DFT results

Within harmonic transition-state theory on r2SCAN+rVV10//rev-vdW-DF2, the reaction CH3I* → CH3* + I* on Si-terminated NiSi2(111) (remark: the same calculation in rev-vdW-DF2 missed its lab check on barriers) is found to have a lg(k_fwd/s⁻¹) at 200 °C of 5.7, a lg(k_fwd/s⁻¹) at 300 °C of 6.8, a lg(k_fwd/s⁻¹) at 400 °C of 7.5, a log10 of the backward rate constant in site⁻¹ s⁻¹ at 300 °C and unit coverages of -11.5 and a log10 of the reactive sticking probability at 300 °C of -4.9. Within harmonic transition-state theory on r2SCAN+rVV10//rev-vdW-DF2, the reaction Ni(NO)* → Ni* + NO* on Ni/Si-terminated NiSi(111) (remark: the same calculation in rev-vdW-DF2 missed its lab check on barriers; the surface itself rearranges) is found to have a lg(k_fwd/s⁻¹) at 200 °C of 7.2, a lg(k_fwd/s⁻¹) at 300 °C of 7.8, a lg(k_fwd/s⁻¹) at 400 °C of 8.3 and a log10 of the backward rate constant in site⁻¹ s⁻¹ at 300 °C and unit coverages of 1.6.